Simulation summary

cyclic CH2CH2CH2CH2CHCH adsorbed on the Ir(100) surface
functional: rev-vdW-DF2
shortest bond from adsorbate C to surface Ir: 2.16 Å
shortest bond from adsorbate H to surface Ir: 1.92 Å
longest C-C bond length within the adsorbate: 1.53 Å
C-H bond length within the adsorbate: 1.17 Å